[r2SCAN+D3(BJ)] ordered Sb2PTe0.5S1.5 (Cm) (remark: doubtful: the gap is so narrow that the bands may be inverted): directional harmonic mean hole mass ⟨1/mh*⟩⁻¹ = 0.155 m_0
[HSE06+D3] AsSeCl (C2/m): theoretical lowest direct band-gap energy E_dir = 1.781 eV, directional harmonic mean hole mass ⟨1/mh*⟩⁻¹ = 0.814 m_0
[PET-OMat-S (machine-learned potential)] ReTa3Se8 (Imm2), neutral V_Se defect (site 1 of 4), 24-atom supercell, elemental reference states (remark: doubtful: it includes the strain energy of another functional's geometry): ΔEf = 2.8 eV
[hybrid DFT (HSE06)] B2PSb (R3m), As_P defect (site 2 of 2), substitution level 1/18: theoretical largest Eg near the Fermi energy = 0.903 eV, theoretical gap between the highest occupied and lowest unoccupied levels = 0.903 eV